r2SCAN+D3(BJ) gives the In(As)^0 defect (site 2 of 4) in trigonal InGa3As4 (space group No. 156) (32-atom cell, chemical potentials of the pure elements) (remark: doubtful) an E_f of 2.07 eV.